Q: What does DFT (PBEsol) give for trigonal intermetallic Ca3EuSn8 (space group P-3m1)?
A: The compression modulus is 40 GPa.

Task: estimate the DFT (PBEsol) result for tetragonal LaFe2SiP (space group I4mm).
Answer: compression modulus 131 GPa

Q: What does HSE06 hybrid DFT give for rhombohedral La2SbTe (space group R-3m)?
A: The compression modulus is 57 GPa.

Q: What does SevenNet-0 (machine-learned potential) give for rhombohedral AlBAsSb (space group R3m) (remark: doubtful: it relaxed to a cell whose proportions differ from the given one's by over 8%)?
A: The compression modulus is 70 GPa.